[r²SCAN] monoclinic Ca4Cu3AuGa2 in Cm, (001) biaxial strain, ε = +2%: DOS within ~0.2 eV of E_F = 0.465 states/eV per atom, E_strain = 6.056 meV atom⁻¹, half-trace of the in-plane stress tensor (compression negative) = 2.200 GPa
[SCAN] trigonal PdAuNiSn2 in P3m1, (10-10) biaxial strain, ε = +0.5%: DOS within ~0.2 eV of E_F = 0.376 states/eV per atom
[BLYP] tetragonal LaFe2Si2 in I4/mmm: DOS within ~0.2 eV of E_F = 0.697 states/eV per atom
[PBEsol] Hg2Al in P21/m, on the lattice of Ag2Al: DOS within ~0.2 eV of E_F = 0.334 states/eV per atom
[HSE06] orthorhombic BaTi2N3 in Immm: DOS within ~0.2 eV of E_F = 0.288 states/eV per atom, Hill shear modulus = 93.45 GPa, polycrystalline Young's modulus (Hill) = 239.0 GPa, ν_H = 0.279, v_L (polycrystal) = 7.249 km/s, transverse acoustic velocity v_T in polycrystalline form = 4.016 km/s
[WC] CuO in P42/mmc: DOS within ~0.2 eV of E_F = 0.562 states/eV per atom, mean Fermi velocity ⟨v_F⟩ = 2.929 10⁵ m/s
[SCAN] monoclinic ZnAl3 in C2/m: DOS within ~0.2 eV of E_F = 0.344 states/eV per atom, mean Fermi velocity ⟨v_F⟩ = 12.77 10⁵ m/s
[LDA] Ca4CoCuAg2N2 in I4/mmm, on the lattice of Sr4CoCuAg2N2: DOS within ~0.2 eV of E_F = 0.573 states/eV per atom, spin polarisation near the Fermi level = -14.99 %, max. atomic spin moment m_s = 0.762 Bohr magnetons
[OFR2] cubic Pd2P in Fm-3m: DOS within ~0.2 eV of E_F = 0.682 states/eV per atom, mean Fermi velocity ⟨v_F⟩ = 5.707 10⁵ m/s
[r²SCAN] WRu3 in P63/mmc: DOS within ~0.2 eV of E_F = 1.026 states/eV per atom
[LDA] B2 NiMn in Pm-3m, uniaxial [111] strain of +1.5%: DOS within ~0.2 eV of E_F = 0.735 states/eV per atom, mean Fermi velocity ⟨v_F⟩ = 3.435 10⁵ m/s, spin polarisation near the Fermi level = -65.54 %, max. atomic spin moment m_s = 3.577 Bohr magnetons, E_strain = 2.305 meV atom⁻¹, longitudinal stress in uniaxial tension (+) or compression (−) = 4.213 GPa
[rMGGAC] orthorhombic NbNi2 in Cmcm, +1.6% biaxial (001) strain at constant perpendicular cell length (remark: doubtful: the run may have ended in a false, metastable or unconverged electronic or spin state): DOS within ~0.2 eV of E_F = 0.665 states/eV per atom
[HISS] CoSi2Al6 in P-62m, on the lattice of CoGa2Al6: DOS within ~0.2 eV of E_F = 0.288 states/eV per atom
[HSE06] tetragonal Ti2Ga in I4/mmm: DOS within ~0.2 eV of E_F = 0.412 states/eV per atom, mean Fermi velocity ⟨v_F⟩ = 4.784 10⁵ m/s
[r²SCAN] tetragonal Hf2ZrC2N in I4mm: DOS within ~0.2 eV of E_F = 0.193 states/eV per atom, direction-averaged Drude plasma frequency = 5.599 eV, intraband plasma energy for polarisation parallel to the basal plane = 5.693 eV, intraband plasma energy for polarisation parallel to the c axis = 5.407 eV, (ρλ)_avg over directions = 13.91 10⁻¹⁶ Ω m², ρ_0λ within the basal plane = 13.46 10⁻¹⁶ Ω m²
[HSE06] tetragonal Mo2RhCu in P4/mmm: DOS within ~0.2 eV of E_F = 0.673 states/eV per atom, mean Fermi velocity ⟨v_F⟩ = 5.934 10⁵ m/s
[PBEsol] tetragonal MgPt6Ga in P4/mmm: DOS within ~0.2 eV of E_F = 0.672 states/eV per atom, Hill shear modulus = 91.55 GPa, polycrystalline Young's modulus (Hill) = 242.4 GPa, second-order elastic constant C11 = 311.5 GPa, second-order elastic constant C12 = 186.6 GPa, second-order elastic constant C13 = 188.6 GPa
[r²SCAN] Y2PtCd in Fm-3m: DOS within ~0.2 eV of E_F = 0.522 states/eV per atom, mean Fermi velocity ⟨v_F⟩ = 5.232 10⁵ m/s
[HSE06] monoclinic Ta2Nb7 in C2/m, +2% biaxial (100) strain at constant perpendicular cell length: DOS within ~0.2 eV of E_F = 1.200 states/eV per atom, E_strain = 17.17 meV atom⁻¹, half-trace of the in-plane stress tensor (compression negative) = 7.260 GPa
[HSE06] hexagonal ordered Hf2Se0.5S0.5 in P-6m2: DOS within ~0.2 eV of E_F = 0.340 states/eV per atom
[LDA] tetragonal ordered Pd4Te0.5S0.5 in P-4: DOS within ~0.2 eV of E_F = 0.489 states/eV per atom
[PBEsol] tetragonal Zr3AgZn2 in P4mm: DOS within ~0.2 eV of E_F = 0.800 states/eV per atom, Hill shear modulus = 35.15 GPa, polycrystalline Young's modulus (Hill) = 94.95 GPa, second-order elastic constant C11 = 136.9 GPa, second-order elastic constant C12 = 70.99 GPa, second-order elastic constant C13 = 104.6 GPa
[r²SCAN] rhombohedral ordered PbSi0.25Ge0.75 in R3m: DOS within ~0.2 eV of E_F = 0.362 states/eV per atom
[r²SCAN+SOC] tetragonal LaScGa2 in P4/mmm, uniaxial [001] strain of +1%: DOS within ~0.2 eV of E_F = 0.558 states/eV per atom, mean Fermi velocity ⟨v_F⟩ = 4.096 10⁵ m/s, E_strain = 0.572 meV atom⁻¹, longitudinal stress in uniaxial tension (+) or compression (−) = 0.871 GPa